G₀W₀@r2SCAN gives Nb2NdO6F [Imma] (remark: 4f levels left out) a computed band gap by G0W0 of 4.15 eV.